First-principles data

At the DFT (PBEsol) level, intermetallic Sc2MnCuCd4 (space group Amm2, No. 38) shows a theoretical VBM–CBM gap of 0.0 eV.

At the DFT (r2SCAN) level, Na4CdAs2 (space group R-3m) (+1.2% biaxial strain in the (0001) plane) shows an electron band mass of 0.18 m₀.

At the r2SCAN+rVV10 level, GeSbTe3 (space group R3m, No. 160) (+3% (0001) biaxial strain) shows a unit-cell parameter a of 4.220 Å, a lattice parameter c of 30.16 Å, a volumetric mass density of 6.182 g cm⁻³, a mean nearest-neighbour distance of 2.959 Å, a shortest center-to-vertex distance in the Ge coordination polyhedron of 2.836 Å and a maximum distance from Ge to its first-shell neighbors of 3.137 Å.

According to DFT (PBEsol), Cu3SbTe4 (space group I-42m, No. 121) (+2% (001) biaxial strain) has an average DOS within approximately ±0.2 eV of the Fermi level of 0.374 states/eV per atom, a strain energy per atom of 3.941 meV per atom and a ⟨σ∥⟩ (tension positive) of 1.170 GPa.

At the DFT (r2SCAN) level, Mo2IrO6 (molybdenum iridium oxide) (space group P-3m1, No. 164) (remark: not the ground state) shows a mean atomic volume of 10 Å3/atom.

According to DFT (r2SCAN), Sn4Si3 (space group R3m) has a mean atomic volume of 28 Å3/atom.

According to v2-sregTM, Y2CoCuO6 (space group R-3) has a largest on-site spin moment of 0.787 μB.

At the DD-r2SCANH level, C12H8AgN5O3 (space group C2, No. 5) (3 GPa) shows a theoretical VBM–CBM gap of 4.5 eV.

At the HSEsol level, MnNi7 (space group Fm-3m) (at 4 GPa) shows a theoretical VBM–CBM gap of 0.0 eV.

According to hybrid DFT (HSE06), PbCuO2 (lead copper oxide) (space group Cmmm, No. 65) (in the CaCuO2 lattice) has a theoretical VBM–CBM gap of 0.0 eV.

According to vdW-DF-cx, MgCuCl3 (magnesium copper chloride) (space group R-3, No. 148) has a theoretical VBM–CBM gap of 3.1 eV.

At the DFT (PBEsol) level, intermetallic MnIr3Al2 (space group P-3m1, No. 164) (90° spin spiral) shows a largest on-site spin moment of 3.470 μB.